Calculated properties

According to HSE06, Al6S2OSe6 [Imm2] has a mean distance from O to its 2 nearest neighbours of 1.694 Å.